Simulation summary

With r2SCAN, we obtain for Co2Ni3 [Immm] a calculated electronic band gap of 0.00 eV.